KFeCr$_{2}$O$_{8}$ (potassium iron chromium oxide) [C2/m, monoclinic]
functional: PBE
shortest Cr–neighbor distance in the first coordination shell: 1.618 angstrom
d$_{max}$ from Cr to its first coordination shell: 1.683 angstrom